Simulation summary

We ran r2SCAN on LaGeF in Cmcm and found that its shortest Ge–Ge bond length is 2.48 Å and its closest La–F contact distance is 2.59 Å. We ran r²SCAN+rVV10 on C12H11N3O in P21 and found that its closest H–N contact distance is 1.01 Å, its closest C–H contact distance is 1.08 Å, its closest O–N contact distance is 1.26 Å, its shortest N–N bond length is 1.28 Å and its closest C–N contact distance is 1.37 Å. We ran r2SCAN on Pd8Ga2Te in C2/m and found that its closest Pd–Ga contact distance is 2.46 Å and its closest Pd–Te contact distance is 2.66 Å. We ran r2SCAN on HfNbSnB in P-3m1 and found that its closest Nb–B contact distance is 2.28 Å, its closest Hf–B contact distance is 2.32 Å and its closest Nb–Sn contact distance is 2.99 Å. When CuRuO3F in P-1 is calculated with r²SCAN+U, the closest Ru–O contact distance is 1.78 Å, the closest Cu–O contact distance is 1.88 Å and the closest Cu–F contact distance is 1.99 Å. When InCl2F in Immm is calculated with r²SCAN+rVV10, the closest In–F contact distance is 2.09 Å and the closest In–Cl contact distance is 2.51 Å. When AuSbI4 in C2/c is calculated with r²SCAN+rVV10, the closest Au–I contact distance is 2.56 Å and the closest Sb–I contact distance is 3.02 Å. We ran r²SCAN+rVV10 on AuSiTe in C2/m and found that its shortest Si–Si bond length is 2.33 Å, its closest Au–Si contact distance is 2.38 Å and its closest Si–Te contact distance is 2.56 Å. When Rb2TaSeCl5 in I4mm is calculated with r²SCAN+rVV10, the closest Ta–Se contact distance is 2.33 Å, the closest Ta–Cl contact distance is 2.40 Å and the closest Rb–Se contact distance is 3.51 Å. When AgVTeO5 in P21/c is calculated with r2SCAN, the closest V–O contact distance is 1.65 Å, the closest Te–O contact distance is 1.92 Å and the closest Ag–O contact distance is 2.36 Å. When CsLiSnTe2 in C2/m is calculated with r²SCAN+rVV10, the closest Li–Te contact distance is 2.74 Å, the closest Sn–Te contact distance is 2.83 Å and the closest Cs–Te contact distance is 3.77 Å. We ran r2SCAN on NbCoB3 in Cmcm and found that its shortest B–B bond length is 1.78 Å, its closest Co–B contact distance is 1.99 Å and its closest Nb–B contact distance is 2.39 Å. When RbKCdF4 in I4mm is calculated with r2SCAN, the closest Cd–F contact distance is 2.20 Å, the closest K–F contact distance is 2.62 Å and the closest Rb–F contact distance is 2.64 Å. When CeNi2Al3 in P6/mmm is calculated with r2SCAN, the closest Ni–Al contact distance is 2.52 Å and the closest Ce–Ni contact distance is 3.04 Å. When Sc3CoAg in Fmmm is calculated with r2SCAN, the closest Sc–Co contact distance is 2.58 Å and the shortest Ag–Ag bond length is 2.60 Å. We ran r2SCAN on YBi2TaO7 in Imma and found that its closest Ta–O contact distance is 1.93 Å, its closest Y–O contact distance is 2.24 Å and its closest Bi–O contact distance is 2.30 Å. We ran r2SCAN on Ca2Rh5AgSi2 in P4/mbm and found that its closest Rh–Si contact distance is 2.34 Å, its closest Ca–Si contact distance is 2.81 Å and its closest Rh–Ag contact distance is 2.81 Å. When Na2AgSnCl6 in R3 is calculated with r²SCAN+rVV10, the closest Sn–Cl contact distance is 2.62 Å, the closest Ag–Cl contact distance is 2.66 Å and the closest Na–Cl contact distance is 2.75 Å. When UAl in Pmma is calculated with r2SCAN, the shortest U–U bond length is 2.64 Å and the shortest Al–Al bond length is 2.69 Å. When Sr3AgFe2O8 in Pmm2 is calculated with r²SCAN+U, the closest Fe–O contact distance is 1.89 Å, the closest Ag–O contact distance is 2.01 Å and the closest Sr–O contact distance is 2.61 Å. We ran r2SCAN on SrAl2Sn2 in I4/mmm and found that its shortest Al–Al bond length is 2.58 Å, its closest Al–Sn contact distance is 2.84 Å and its closest Sr–Sn contact distance is 3.63 Å. When La3Ni2Au4 in C2/m is calculated with r2SCAN, the closest Ni–Au contact distance is 2.53 Å, the closest La–Ni contact distance is 3.12 Å and the closest La–Au contact distance is 3.16 Å. When CsH2Te in Cmcm is calculated with r²SCAN+rVV10, the shortest H–H bond length is 0.75 Å, the shortest Te–Te bond length is 3.08 Å and the closest Cs–H contact distance is 3.09 Å. We ran r2SCAN on GaTi4N2S in P-6m2 and found that its closest Ti–N contact distance is 2.08 Å, its closest Ti–S contact distance is 2.46 Å and its closest Ga–Ti contact distance is 2.79 Å.